Compound, Symmetry, Functional, Bulk modulus B [GPa]
triclinic C12H10O16Tb2, "P-1, no. 2", r2SCAN+rVV10, 48